First-principles data

| Crystal | Symmetry | Case | Theory | Result |
|---|---|---|---|---|
| LaCu2As2 | I4/mmm | - | r²SCAN | density ρ 7.39 g/cc; decomposition energy ΔE_d (compound minus competing phases) 48 meV atom⁻¹; cohesive energy 4.25 eV/atom; DOS at E_F 0.29 per eV per atom |
| MnPt2Zn | P4/mmm | - | r²SCAN | density ρ 14.59 g/cc; decomposition energy ΔE_d (compound minus competing phases) 23 meV atom⁻¹; cohesive energy 4.69 eV/atom; DOS at E_F 0.27 per eV per atom |
| Na5Co3Mn2O10 | C2/m | - | r2SCAN+U | density ρ 4.55 g/cc; decomposition energy ΔE_d (compound minus competing phases) 22 meV atom⁻¹ |
| SbAsP2Se6 | P1 | spin-unpolarized | vdW-DF-cx | density ρ 4.91 g/cc |